DFT results

crystal & system & theory & remark & result \\
\hline
clean Ru(0001) & reaction Ru(acac)3 → Ru(acac)2* + acac* (Ru(acac)3 = tris(acetylacetonato)ruthenium) at a full inhibitor layer of butanethiol (bound by BuSH → C4H9S* + ½ H2; 5.7 per nm²), less one molecule per cell,, 1.57 nm² surface unit cell, gas-phase pressure of 10 Pa & transition-state theory on r2SCAN+rVV10 & not checked against measurements; a structure isn't fully relaxed; a surface atom is drawn up, over an unknown barrier; from a constrained structure, not a true saddle; the final products' energy is unknown; with estimated vibrations & log10 of the net rate per site in s⁻¹, ignoring competing reactions (150 °C) -71.3; log10 of the net rate per site in s⁻¹, ignoring competing reactions (250 °C) -59.1; log10 of the net rate per site in s⁻¹, ignoring competing reactions (350 °C) -50.8 \\
Al$_2$O$_3$ (amorphous, bare surface) & reaction Ru(PhEt)(Et-chd) → Ru(PhEt)* + Et-chd (Ru(PhEt)(Et-chd) = (1-ethyl-1,4-cyclohexadiene)(ethylbenzene)ruthenium), 1.11 nm² surface unit cell, gas-phase pressure of 10 Pa & transition-state theory on optB88-vdW//r2SCAN+rVV10 & r2SCAN+rVV10 missed its lab check on sticking probabilities; a higher saddle may lie on the way; a lower path may exist; crowded by its periodic images; includes a rearrangement of the surface; one patch of a glass that a learned potential made; the saddle may be that of another motion & log10 of the net rate per site in s⁻¹, ignoring competing reactions (150 °C) -6.2; log10 of the net rate per site in s⁻¹, ignoring competing reactions (250 °C) -1.7; log10 of the net rate per site in s⁻¹, ignoring competing reactions (350 °C) 1.1; log10 of the net rate per site in s⁻¹, ignoring competing reactions (450 °C) 1.9 \\
Si$_{0.5}$Ge$_{0.5}$(100)-(2×1) slab with one H adsorbed on each atom of the surface dimers & reaction Si-H* + HfCp(NMe2)3 → Si-Hf(C5H5)(NMe2)2* + HNMe2 (HfCp(NMe2)3 = (cyclopentadienyl)tris(dimethylamido)hafnium), 1.22 nm² surface unit cell, gas-phase pressure of 10 Pa & transition-state theory on rev-vdW-DF2//r2SCAN+rVV10 & this method missed its lab check on sticking probabilities; one random arrangement of the alloy; with estimated vibrations & log10 of the net rate per site in s⁻¹, ignoring competing reactions (150 °C) -2.5; log10 of the net rate per site in s⁻¹, ignoring competing reactions (250 °C) -2.5; log10 of the net rate per site in s⁻¹, ignoring competing reactions (350 °C) -2.4; log10 of the net rate per site in s⁻¹, ignoring competing reactions (450 °C) -2.4 \\
OH-terminated amorphous HfO$_2$ (6.7 OH nm⁻²) & reaction [C6H4FN]H* + Hf(NMe2)4 → [C6H4FN]Hf(NMe2)3* + HNMe2 (Hf(NMe2)4 = tetrakis(dimethylamido)hafnium) at a full inhibitor layer of FC6H4NH2 (bound by FC6H4NH2 + OH* → C6H5NF* + H2O; 3.3 per nm²), less one molecule per cell,, 1.19 nm² surface unit cell, gas-phase pressure of 10 Pa & transition-state theory on HSE06-D3(BJ)//r2SCAN+rVV10 & not checked against measurements; one patch of a glass that a learned potential made; other bonds change too; with estimated vibrations & log10 of the net rate per site in s⁻¹, ignoring competing reactions (150 °C) -3.7; log10 of the net rate per site in s⁻¹, ignoring competing reactions (250 °C) -4.1; log10 of the net rate per site in s⁻¹, ignoring competing reactions (350 °C) -4.4 \\
amorphous SiO2 with 4.1 OH per nm² & reaction C8H11O2Si* + H2O → C8H12O3Si + H* at a full inhibitor layer of trimethoxy(phenyl)silane (bound by SiPh(OMe)3 + H* → SiC8H11O2* + CH4O; 2.1 per nm²), 1.45 nm² cell, gas at 10 Pa & transition-state theory on ωB97M-V//r2SCAN+rVV10 & r2SCAN+rVV10 missed its lab check on layers' densities and losses; a higher saddle may lie on the way; one patch of a glass that a learned potential made; the slab has a lower form & log10 of the net rate per site in s⁻¹, ignoring competing reactions (150 °C) -12.3; log10 of the net rate per site in s⁻¹, ignoring competing reactions (250 °C) -10.0; log10 of the net rate per site in s⁻¹, ignoring competing reactions (350 °C) -8.4; log10 of the net rate per site in s⁻¹, ignoring competing reactions (450 °C) -7.2 \\
Si(100)-(2×1), with one H on each dimer atom, carrying the product of Si-H* + Mo(NMe2)4 → Si-Mo(NMe2)3* + HNMe2 & reaction Mo(NMe2)3* + H2 → MoH(NMe2)2* + HNMe2, 1.18 nm² cell, gas at 10 Pa & transition-state theory on rev-vdW-DF2//r2SCAN+rVV10 & not checked against measurements; a lower path may exist; the precursor's own reaction is doubtful & log10 of the net rate per site in s⁻¹, ignoring competing reactions (150 °C) -7.9; log10 of the net rate per site in s⁻¹, ignoring competing reactions (250 °C) -5.9; log10 of the net rate per site in s⁻¹, ignoring competing reactions (350 °C) -4.5; log10 of the net rate per site in s⁻¹, ignoring competing reactions (450 °C) -3.4 \\
bare TiN(100) & reaction LaCp3 → C15H14La* + H* (by C-H scission, on the surface's metal atoms; LaCp3 = tris(cyclopentadienyl)lanthanum), 1.16 nm² cell, gas at 10 Pa & transition-state theory on r2SCAN+rVV10 & this method missed its lab check on sticking probabilities; assumes that the H is carried off & log10 of the net rate per site in s⁻¹, ignoring competing reactions (150 °C) 1.5; log10 of the net rate per site in s⁻¹, ignoring competing reactions (250 °C) 1.3; log10 of the net rate per site in s⁻¹, ignoring competing reactions (350 °C) 0.9; log10 of the net rate per site in s⁻¹, ignoring competing reactions (450 °C) 0.7 \\
clean CoSi$_2$(111) terminated by a Si-Co-Si trilayer & reaction Hf(NMe2)4 → Hf(NMe2)3* + NMe2* (Hf(NMe2)4 = tetrakis(dimethylamido)hafnium) at a full inhibitor layer of aniline (bound by aniline → C6H6N* + H*; 3.6 per nm²), less one molecule per cell,, 1.10 nm² surface unit cell, gas-phase pressure of 10 Pa & transition-state theory on r2SCAN+rVV10 & not checked against measurements; from a constrained structure, not a true saddle; the product can fall back, so it assumes a further step that takes 1 s; with estimated vibrations & log10 of the net rate per site in s⁻¹, ignoring competing reactions (150 °C) -36.3; log10 of the net rate per site in s⁻¹, ignoring competing reactions (250 °C) -33.4; log10 of the net rate per site in s⁻¹, ignoring competing reactions (350 °C) -31.4 \\